{"formula": "gaseous AlH(nBu)", "case": "name: butylhydridoaluminium", "xc": "ωB97M-V//ωB97X-D3(BJ)", "adiabatic ionization energy [eV]": 5.80}